First-principles data

We ran r2SCAN meta-GGA on iron-site antimony (Sb_Fe) in Cu3FeS4 (I-42m) (on 1 of 4 sublattice sites) and found that its near-Fermi-level density of states (DOS, window half-width ≈ 0.4 eV) is 0.494 states/eV per atom, its spin polarization around the Fermi energy is 38.63 %, its net spin magnetic moment per cell is 9.108 Bohr magnetons and its maximum atom-resolved spin moment is 3.412 Bohr magnetons.
When Sb substituting for Sn in Zr5Sn3 (P63/mcm) (1 in 12) is calculated with HISS, the near-Fermi-level density of states (DOS, window half-width ≈ 0.4 eV) is 0.438 states/eV per atom.
We ran LAK on HfZr2S2Te4 (Cm) and found that its near-Fermi-level density of states (DOS, window half-width ≈ 0.4 eV) is 0.196 states/eV per atom.
We ran HSE12s on the neutral gallium vacancy (V_Ga) in Ca3Pd2Ga3Ge (P31m) (cell size N_atoms = 27) and found that its near-Fermi-level density of states (DOS, window half-width ≈ 0.4 eV) is 0.331 states/eV per atom.
When a neutral barium self-interstitial (Ba_i) in Li4Ba3Bi4 (C2/m) (cell size N_atoms = 33) is calculated with EV93, the near-Fermi-level density of states (DOS, window half-width ≈ 0.4 eV) is 0.108 states/eV per atom.
We ran EV93 on the neutral calcium vacancy (V_Ca) in CaCu4Si3 (P4/mmm) (cell size N_atoms = 32) and found that its near-Fermi-level density of states (DOS, window half-width ≈ 0.4 eV) is 0.401 states/eV per atom.
When Ge substituting for In in Rh3In (I4/mmm) (1 in 8) is calculated with HSE06 hybrid DFT, the near-Fermi-level density of states (DOS, window half-width ≈ 0.4 eV) is 0.569 states/eV per atom.
When titanium-site silver (Ag_Ti) in TiNb2C2 (C2/c) (on 1 of 6 sublattice sites) is calculated with HSE06 hybrid DFT, the near-Fermi-level density of states (DOS, window half-width ≈ 0.4 eV) is 0.347 states/eV per atom.
We ran HSE06 hybrid DFT on Nb3VB4 (Pc) and found that its near-Fermi-level density of states (DOS, window half-width ≈ 0.4 eV) is 0.238 states/eV per atom and its enthalpy of mixing ΔH_mix from the I41/amd end members VB and NbB is 51.83 meV/atom.
We ran HSEsol on tellurium-site selenium (Se_Te) (site 1 of 4) in NbWMo2Te8 (P-6m2) (on 1 of 32 sublattice sites) (remark: doubtful: the cells may differ in a second way, such as a distortion that only some of them made, so their differences needn't come from the stated change) and found that its near-Fermi-level density of states (DOS, window half-width ≈ 0.4 eV) is 0.246 states/eV per atom.
When the neutral yttrium vacancy (V_Y) (7-fold site) in Y4RuIr2 (R-3m) (cell size N_atoms = 28) is calculated with r²SCAN+SOC, the near-Fermi-level density of states (DOS, window half-width ≈ 0.4 eV) is 0.618 states/eV per atom.
We ran HSE06 hybrid DFT on Ir substituting for Pt in SrPt2Cd4 (P42/mnm) (1 in 8) and found that its near-Fermi-level density of states (DOS, window half-width ≈ 0.4 eV) is 0.320 states/eV per atom.
When the neutral sulfur vacancy (Vac_S) (site 6 of 7) in W3VS7Se (P3m1) (cell size N_atoms = 36) is calculated with r²SCAN+D3(BJ), the near-Fermi-level density of states (DOS, window half-width ≈ 0.4 eV) is 0.129 states/eV per atom, the spin polarization around the Fermi energy is -43.00 %, the net spin magnetic moment per cell is 2.799 Bohr magnetons and the maximum atom-resolved spin moment is 0.929 Bohr magnetons.
We ran r2SCAN meta-GGA on selenium-site antimony (Sb_Se) (site 2 of 2) in PtSeTe (C2/m) (on 1 of 12 sublattice sites) and found that its near-Fermi-level density of states (DOS, window half-width ≈ 0.4 eV) is 0.289 states/eV per atom.
We ran r²SCAN+SOC on a neutral Mo vacancy (8-fold site) in WMoSTe3 (Pm) (24-atom cell) and found that its near-Fermi-level density of states (DOS, window half-width ≈ 0.4 eV) is 0.419 states/eV per atom.
We ran HSE06 hybrid DFT on the neutral tin vacancy (V_Sn) (5-fold site) in Ba2Ag4InSn3 (P-4m2) (cell size N_atoms = 30) and found that its near-Fermi-level density of states (DOS, window half-width ≈ 0.4 eV) is 0.440 states/eV per atom.
When the neutral carbon vacancy (V_C) in TiCrC (R3m) (cell size N_atoms = 36) is calculated with r2SCAN meta-GGA, the near-Fermi-level density of states (DOS, window half-width ≈ 0.4 eV) is 0.776 states/eV per atom.
When gallium-site lead (Pb_Ga) in MgGa3 (Pm-3m) (on 1 of 24 sublattice sites) is calculated with DFT (PBEsol) (remark: doubtful), the near-Fermi-level density of states (DOS, window half-width ≈ 0.4 eV) is 0.398 states/eV per atom.
When zinc-site magnesium (Mg_Zn) in BaZn3P3 (Pm-3n) (on 1 of 12 sublattice sites) is calculated with r2SCAN meta-GGA, the near-Fermi-level density of states (DOS, window half-width ≈ 0.4 eV) is 0.182 states/eV per atom.
When FeNi5B6 (Amm2) is calculated with DFT (PBEsol), the near-Fermi-level density of states (DOS, window half-width ≈ 0.4 eV) is 0.368 states/eV per atom, the spin polarization around the Fermi energy is -7.58 % and the maximum atom-resolved spin moment is 0.719 Bohr magnetons.
We ran DFT-LDA on RhPtGe2 (Pmn21) and found that its near-Fermi-level density of states (DOS, window half-width ≈ 0.4 eV) is 0.254 states/eV per atom.
When O substituting for F in Rb2NbF6 (P-3m1) (1 in 18) is calculated with r2SCAN meta-GGA (remark: doubtful: the cells may differ in a second way, such as a distortion that only some of them made, so their differences needn't come from the stated change), the near-Fermi-level density of states (DOS, window half-width ≈ 0.4 eV) is 0.023 states/eV per atom.
When manganese-site iron (Fe_Mn) in YMnCo4 (F-43m) (on 1 of 4 sublattice sites) is calculated with rev-vdW-DF2, the near-Fermi-level density of states (DOS, window half-width ≈ 0.4 eV) is 1.157 states/eV per atom, the spin polarization around the Fermi energy is -63.46 %, the net spin magnetic moment per cell is 36.42 Bohr magnetons and the maximum atom-resolved spin moment is 3.610 Bohr magnetons.
We ran DFT (PBEsol) on MnAl2Ga (P42/mnm) and found that its near-Fermi-level density of states (DOS, window half-width ≈ 0.4 eV) is 0.386 states/eV per atom, its spin polarization around the Fermi energy is 31.02 % and its maximum atom-resolved spin moment is 0.960 Bohr magnetons.
We ran r2SCAN meta-GGA on indium-site lead (Pb_In) (4-fold site) in SrPt2In2 (P-1) (on 1 of 12 sublattice sites) and found that its near-Fermi-level density of states (DOS, window half-width ≈ 0.4 eV) is 0.443 states/eV per atom.
We ran PBEsol+SOC on a neutral strontium antisite on the lanthanum site (Sr_La) in Sr2Ca4La (P3m1) (cell size N_atoms = 28) and found that its near-Fermi-level density of states (DOS, window half-width ≈ 0.4 eV) is 1.439 states/eV per atom.
We ran r2SCAN meta-GGA on Ag2CuTiS4 (I-42m) (remark: doubtful: the average over energy may be far from the value at the Fermi level itself, and can even change the other way) and found that its near-Fermi-level density of states (DOS, window half-width ≈ 0.4 eV) is 0.541 states/eV per atom.
When a neutral oxygen interstitial (O_i) in Sc2ZrGa9 (P4/mmm) (cell size N_atoms = 24) is calculated with mBEEF, the near-Fermi-level density of states (DOS, window half-width ≈ 0.4 eV) is 0.365 states/eV per atom.
We ran HSE06 hybrid DFT on Y2Pd6PS7 (I222) (intermediate defect pair) and found that its near-Fermi-level density of states (DOS, window half-width ≈ 0.4 eV) is 0.214 states/eV per atom.
We ran DFT (PBEsol) on scandium-site magnesium (Mg_Sc) (8-fold site) in Sc4IrPt2Zn (R-3m) (on 1 of 16 sublattice sites) and found that its near-Fermi-level density of states (DOS, window half-width ≈ 0.4 eV) is 0.522 states/eV per atom.
When Sr substituting for Y in LaYGe3 (C2/c) (1 in 6) is calculated with HSE06 hybrid DFT, the near-Fermi-level density of states (DOS, window half-width ≈ 0.4 eV) is 0.407 states/eV per atom.
When a scandium substitutional (Sc_Fe) in bcc elemental iron (Im-3m) (on 1 of 32 sublattice sites) is calculated with r2SCAN meta-GGA, the near-Fermi-level density of states (DOS, window half-width ≈ 0.4 eV) is 0.790 states/eV per atom, the spin polarization around the Fermi energy is -65.54 %, the net spin magnetic moment per cell is 80.47 Bohr magnetons and the maximum atom-resolved spin moment is 2.728 Bohr magnetons.